formula  symmetry  method  maximum local magnetic moment [Bohr magnetons]  J_s [T]  energy by which FM order is favored over the best competing order [meV per magnetic atom]
KMoCl3  C2/c  r2SCAN+U  2.76  0.00  -28